With transition-state theory on rev-vdW-DF2//r2SCAN+rVV10, we obtain for the reaction O-H* + RuO4 → O-RuO3(OH)* at a full inhibitor layer of 2,2,6,6-tetramethyl-3,5-heptanedione (enol) (bound by Hthd + OH* → C11H19O2* + H2O; 1.4 per nm²), less one molecule per cell, on amorphous SiO2 with 4.1 OH per nm² (1.45 nm² cell, gas at 10 Pa) (remark: not checked against measurements; one patch of a glass that a learned potential made; the slab has a lower form; with estimated vibrations) a lg(k/s⁻¹) for the reaction starting from the adsorbed state, 250 °C of 1.9. With transition-state theory on rev-vdW-DF2//r2SCAN+rVV10, we obtain for the reaction O-[C3H9Si]* + HfCl4 → O-HfCl3* + [C3H9Si]Cl at a full inhibitor layer of (dimethylamino)trimethylsilane (bound by SiMe3(NMe2) + H* → SiC3H9* + C2H7N; 2.0 per nm²) on β-Si₃N₄(0001) slab carrying 6.0 OH and 6.0 NH surface groups per nm² (1.50 nm² supercell, gas pressure 10 Pa) (remark: not checked against measurements; the slab has a lower form; with estimated vibrations) a lg(k/s⁻¹) for the reaction starting from the adsorbed state, 250 °C of -7.2. With transition-state theory on rev-vdW-DF2//r2SCAN+rVV10, we obtain for the reaction Hacac → acac* + H* (by O-H scission; Hacac = acetylacetone (enol)) on bare Ru(0001) (1.01 nm² cell, gas at 10 Pa) (remark: this method missed its lab check on sticking probabilities; with estimated vibrations) a lg(k/s⁻¹) for the reaction starting from the adsorbed state, 250 °C of 4.7. With transition-state theory on rev-vdW-DF2//r2SCAN+rVV10, we obtain for the reaction [CHO2]* + HfCp(NMe2)3 → NMe2* + [CHO2]Hf(C5H5)(NMe2)2* (HfCp(NMe2)3 = (cyclopentadienyl)tris(dimethylamido)hafnium) at a full inhibitor layer of HCOOH (bound by HCOOH → CHO2* + ½ H2; 7.4 per nm²), less one molecule per cell, on bare W(110) slab (1.48 nm² supercell, gas pressure 10 Pa) (remark: not checked against measurements; an unconfirmed saddle; with estimated vibrations) a lg(k/s⁻¹) for the reaction starting from the adsorbed state, 250 °C of -17.2.